First-principles data

HSE06 gives P on Zn's site in zinc-blende ZnSe (F-43m) (charge +1) (remark: from a small supercell, whose images affect the defect strongly) a d(P–Se) for the 4 closest Se atoms of 2.51 Å.